DFT results

AgSn2InTe4 [P2/m]
functional: r²SCAN
unit cell dimension a: 7.506 angstrom
cell length b: 4.393 angstrom
lattice constant c: 7.585 angstrom

Ti4FeRh [P4/mmm]
functional: r²SCAN
unit cell dimension a: 3.017 angstrom
lattice constant c: 9.672 angstrom
density: 6.605 g/cm³
⟨dNN⟩: 2.619 angstrom
mean interatomic distance between iron and its 8 nearest neighbouring atoms: 2.575 angstrom